Calculated properties

[r²SCAN with half a core hole] amorphous In-Ga-Zn-O (In:Ga:Zn = 2:3:1), O atom (neighbours Ga at 1.83 Å (which has 4 O), Ga at 1.86 Å (5 O), Zn at 2.24 Å (4 O)), melt-quench model no. 2, without defects, 1 eV smearing, energy calibration from the experimental ZnO peak position (remark: such values missed their lab check; a learned potential made the glass): photon energy at which the O K-edge absorption cross section first reaches 0.25 Mb = 532.49 eV, center of mass of the O K-edge XAS spectrum between 528 and 548 eV = 538.90 eV, E_peak (O K-edge XAS, peak 1 of 2) = 534.3 eV, hν at the 2nd of 2 O K-edge absorption maxima = 537.2 eV
[LAK with a full core hole on r²SCAN geometries] amorphous In-Ga-Zn-O (In:Ga:Zn = 1:4:1), O atom (neighbours Ga at 1.86 Å (which has 4 O), Ga at 1.90 Å (4 O), Ga at 2.03 Å (5 O); 2.52 Å from the defect) at an O vacancy (charge +2; the missing O was bonded to 1 In and 2 Ga; nearest metals Ga at 2.6 Å, In at 2.6 Å, Ga at 2.8 Å, Ga at 3.0 Å and Ga at 3.2 Å), spectrum broadened by 1 eV, photon energies calibrated using the experimental ZnO peak (remark: such values missed their lab check; a learned potential made the glass): photon energy at which the O K-edge absorption cross section first reaches 0.25 Mb = 532.64 eV, center of mass of the O K-edge XAS spectrum between 528 and 548 eV = 538.52 eV, E_peak (O K-edge XAS, peak 1 of 2) = 535.0 eV, hν at the 2nd of 2 O K-edge absorption maxima = 537.9 eV
[r²SCAN with a full core hole] amorphous In-Ga-Zn oxide (In:Ga:Zn = 3:1:1), O atom (neighbours Ga at 1.91 Å (which has 5 O), In at 2.07 Å (5 O), In at 2.15 Å (6 O)), defect-free, quenched sample 5, 1 eV broadening, energy scale calibrated to ZnO's measured peak (remark: such values missed their lab check; a learned potential made the glass): photon energy at which the O K-edge absorption cross section first reaches 0.25 Mb = 531.45 eV, center of mass of the O K-edge XAS spectrum between 528 and 548 eV = 538.49 eV, E_peak (O K-edge XAS, peak 1 of 5) = 532.9 eV, hν at the 2nd of 5 O K-edge absorption maxima = 535.2 eV, hν at O K-edge XAS peak 3 of 5 = 536.9 eV, X-ray absorption peak energy E_p (O K edge, 4th of 5 peaks) = 539.6 eV
[LAK with a full core hole on r²SCAN geometries] indium gallium oxide (amorphous, 1 In per 5 Ga), O atom (neighbours Ga at 1.82 Å (which has 4 O), Ga at 1.96 Å (5 O), In at 2.04 Å (5 O)), melt-quench model no. 3, without defects, 1 eV smearing, energy calibration from the experimental ZnO peak position (remark: such values missed their lab check; a learned potential made the glass): photon energy at which the O K-edge absorption cross section first reaches 0.25 Mb = 532.07 eV, center of mass of the O K-edge XAS spectrum between 528 and 548 eV = 538.91 eV, E_peak (O K-edge XAS, peak 1 of 2) = 534.8 eV, hν at the 2nd of 2 O K-edge absorption maxima = 539.5 eV
[LAK with a full core hole on r²SCAN geometries] gallium zinc oxide (amorphous, 1 Ga per 2 Zn), O atom (neighbours Zn at 1.86 Å (which has 3 O), Ga at 1.87 Å (4 O), Ga at 1.97 Å (4 O); 2.21 Å from the defect) at an O vacancy (charge +2; the missing O was bonded to 1 Ga and 3 Zn; nearest metals Ga at 2.1 Å, Zn at 2.2 Å, Zn at 2.4 Å, Zn at 3.1 Å and Zn at 3.1 Å), spectrum broadened by 1 eV, photon energies calibrated using the experimental ZnO peak (remark: such values missed their lab check; a learned potential made the glass): photon energy at which the O K-edge absorption cross section first reaches 0.25 Mb = 532.21 eV, center of mass of the O K-edge XAS spectrum between 528 and 548 eV = 538.68 eV, E_peak (O K-edge XAS, peak 1 of 3) = 533.8 eV, hν at the 2nd of 3 O K-edge absorption maxima = 535.6 eV, hν at O K-edge XAS peak 3 of 3 = 543.2 eV
[r²SCAN with a full core hole] underdense amorphous InGaZnO4 of density 5.53 g/cm³, O atom (neighbours Ga at 1.89 Å (which has 5 O), Zn at 2.02 Å (4 O), In at 2.04 Å (5 O)), melt-quench model no. 7, without defects, 1 eV smearing, energy calibration from the experimental ZnO peak position (remark: such values missed their lab check; a learned potential made the glass): photon energy at which the O K-edge absorption cross section first reaches 0.25 Mb = 531.72 eV, center of mass of the O K-edge XAS spectrum between 528 and 548 eV = 538.53 eV, E_peak (O K-edge XAS, peak 1 of 2) = 533.7 eV, hν at the 2nd of 2 O K-edge absorption maxima = 539.6 eV
[r²SCAN with half a core hole] gallium zinc oxide (amorphous, 5 Ga per 1 Zn), O atom (neighbours Ga at 1.86 Å (which has 4 O), Ga at 1.89 Å (4 O), Ga at 1.98 Å (4 O); 1.81 Å from the defect) at an O vacancy (charge +2; the missing O was bonded to 3 Ga; nearest metals Ga at 1.8 Å, Ga at 2.4 Å, Ga at 2.6 Å, Ga at 2.9 Å and Ga at 3.3 Å), spectrum broadened by 1 eV, photon energies calibrated using the experimental ZnO peak (remark: such values missed their lab check; a learned potential made the glass; includes a lasting rearrangement of the glass): photon energy at which the O K-edge absorption cross section first reaches 0.25 Mb = 532.90 eV, center of mass of the O K-edge XAS spectrum between 528 and 548 eV = 539.12 eV, E_peak (O K-edge XAS, peak 1 of 3) = 535.3 eV, hν at the 2nd of 3 O K-edge absorption maxima = 539.4 eV, hν at O K-edge XAS peak 3 of 3 = 544.3 eV
[r²SCAN with a full core hole] amorphous In-Ga-Zn-O (In:Ga:Zn = 5:1:3), O atom (neighbours Zn at 1.92 Å (which has 4 O), In at 2.03 Å (5 O), In at 2.07 Å (6 O)), sample from quench run 6, no defects, structurally rearranged to lower energy, line broadening of 1 eV, absolute energy scale set by the measured peak of ZnO (remark: such values missed their lab check; a learned potential made the glass): photon energy at which the O K-edge absorption cross section first reaches 0.25 Mb = 531.39 eV, center of mass of the O K-edge XAS spectrum between 528 and 548 eV = 538.68 eV, E_peak (O K-edge XAS, peak 1 of 4) = 533.6 eV, hν at the 2nd of 4 O K-edge absorption maxima = 539.0 eV, hν at O K-edge XAS peak 3 of 4 = 541.6 eV, X-ray absorption peak energy E_p (O K edge, 4th of 4 peaks) = 545.3 eV